[r2SCAN] amorphous mixed oxide of indium, gallium and zinc in the atomic proportions 2:1:1, In atom (bonded to 6 O at 2.09 to 2.53 Å), no defects, quench #6 (remark: such values missed their lab check, which had only other elements; a learned potential made the glass; the sign means little, as η is near 1): quadrupole coupling C_Q of ¹¹⁵In = -221 MHz, field-gradient asymmetry η = 0.99
[r2SCAN] amorphous InGaZnO4 (cooled at 3 K/ps), In atom (with a share of the trapped electrons; neighbours O at 2.10, 2.25, 2.42 and 2.45 Å; nearest metal Ga at 2.66 Å; 3.48 Å from the defect) at interstitial H (charge -1; as a hydroxyl; nearest metals Ga at 2.4 Å, Zn at 2.5 Å, Zn at 2.9 Å, Zn at 2.9 Å and Ga at 3.1 Å) (remark: such values missed their lab check, which had only other elements; a learned potential made the glass; metals trap two of the electrons, and in HSE06 such forms are almost never as stable as charge +1): quadrupole coupling C_Q of ¹¹⁵In = -349 MHz, field-gradient asymmetry η = 0.74
[LAK on r2SCAN geometries] In-Zn-O in the amorphous phase (In:Zn at. ratio 1:1), In atom (bonded to 6 O; 3.77 Å from the defect) at interstitial H (charge -1; as H on metal; nearest metals Zn at 1.7 Å, In at 1.8 Å, In at 3.1 Å, Zn at 3.1 Å and In at 3.3 Å) (remark: such values missed their lab check, which had only other elements; a learned potential made the glass; usually not the lowest form at this charge; includes a lasting rearrangement of the glass): quadrupole coupling C_Q of ¹¹⁵In = 132 MHz
[LAK on r2SCAN geometries] amorphous In-Ga oxide (In:Ga = 3:1), In atom (bonded to 5 O; 3.57 Å from the defect) at an O vacancy holding one H (charge +1; as H on metal; the missing O was bonded to 3 In; nearest metals In at 2.0 Å, In at 2.1 Å, In at 2.2 Å, In at 3.7 Å and In at 3.7 Å) (remark: such values missed their lab check, which had only other elements; a learned potential made the glass): quadrupole coupling C_Q of ¹¹⁵In = -263 MHz